First-principles data

DFT (r2SCAN) gives monoclinic Ca3MgPa2N6 in C2/m, no. 12 a Pa–N nearest-neighbor distance of 2.15 angstrom, a Mg–N nearest-neighbor distance of 2.33 angstrom and a Ca–N nearest-neighbor distance of 2.44 angstrom.

r2SCAN+rVV10 gives monoclinic Ba8RhCu2 in C2/m, no. 12 a shortest Cu–Cu distance of 2.43 angstrom, a Ba–Rh nearest-neighbor distance of 2.98 angstrom and a Ba–Cu nearest-neighbor distance of 3.26 angstrom.

r2SCAN+rVV10 gives CsBaSbSe4 in P21/m a Sb–Se nearest-neighbor distance of 2.47 angstrom, a Ba–Se nearest-neighbor distance of 3.31 angstrom and a Cs–Se nearest-neighbor distance of 3.65 angstrom.

DFT (r2SCAN) gives SrGa4S7 in Pmn21 a Ga–S nearest-neighbor distance of 2.24 angstrom and a Sr–S nearest-neighbor distance of 3.11 angstrom.

r2SCAN+rVV10 predicts that tetragonal Tl2CuBr4 in P4/mmm, no. 123 has a Cu–Br nearest-neighbor distance of 2.42 angstrom and a Tl–Br nearest-neighbor distance of 3.38 angstrom.

r2SCAN+rVV10 gives C18H48GeSi4 in R3 a C–H nearest-neighbor distance of 1.09 angstrom, a Si–C nearest-neighbor distance of 1.88 angstrom, a Ge–C nearest-neighbor distance of 1.99 angstrom and a shortest Si–Si distance of 2.36 angstrom.

DFT (r2SCAN) gives monoclinic CaSb2H2F14 in P2_1/c, no. 14 a H–F nearest-neighbor distance of 0.96 angstrom, a Sb–F nearest-neighbor distance of 1.86 angstrom and a Ca–F nearest-neighbor distance of 2.30 angstrom.

r2SCAN+rVV10 gives monoclinic C4H10Hg2O6P2 in P2_1/c, no. 14 a H–O nearest-neighbor distance of 1.01 angstrom, a H–C nearest-neighbor distance of 1.09 angstrom, a P–O nearest-neighbor distance of 1.51 angstrom and a Hg–O nearest-neighbor distance of 2.12 angstrom.

DFT (r2SCAN) predicts that Ti2AuC MAX phase has a Ti–C nearest-neighbor distance of 2.12 angstrom and a Ti–Au nearest-neighbor distance of 2.86 angstrom.

r2SCAN+rVV10 predicts that triclinic NaBiH2F8 in P-1, no. 2 has a H–F nearest-neighbor distance of 0.95 angstrom, a Bi–F nearest-neighbor distance of 1.98 angstrom and a Na–F nearest-neighbor distance of 2.27 angstrom.

r2SCAN+rVV10 gives C14H17NO in P-1 a H–O nearest-neighbor distance of 0.99 angstrom, a C–H nearest-neighbor distance of 1.08 angstrom, a C–N nearest-neighbor distance of 1.29 angstrom and a shortest C–C distance of 1.35 angstrom.

r2SCAN+rVV10 gives orthorhombic (N2H6)(AsF3)F2 in Ama2, no. 40 a N–H nearest-neighbor distance of 1.05 angstrom, a H–F nearest-neighbor distance of 1.54 angstrom and an As–F nearest-neighbor distance of 1.75 angstrom.

DFT (r2SCAN) gives LaY2Mg5 in I4/mmm an Y–Mg nearest-neighbor distance of 3.20 angstrom, a La–Mg nearest-neighbor distance of 3.27 angstrom and a shortest Mg–Mg distance of 3.27 angstrom.

r2SCAN+rVV10 gives triclinic C20H20CoN2O8 in P-1, no. 2 a H–O nearest-neighbor distance of 0.98 angstrom, a H–C nearest-neighbor distance of 1.08 angstrom, a C–O nearest-neighbor distance of 1.24 angstrom, a N–C nearest-neighbor distance of 1.34 angstrom, a shortest C–C distance of 1.38 angstrom and a Co–O nearest-neighbor distance of 2.08 angstrom.

DFT (r2SCAN) predicts that rhombohedral NaGaTa(PO4)3 in R3c, no. 161 has a P–O nearest-neighbor distance of 1.50 angstrom, a Ga–O nearest-neighbor distance of 1.92 angstrom, a Ta–O nearest-neighbor distance of 1.95 angstrom and a Na–O nearest-neighbor distance of 2.35 angstrom.

DFT (r2SCAN) gives tetragonal Ce2Sc2Si2C in I4/mmm, no. 139 a Sc–C nearest-neighbor distance of 2.23 angstrom, a Ce–C nearest-neighbor distance of 2.59 angstrom and a Sc–Si nearest-neighbor distance of 2.97 angstrom.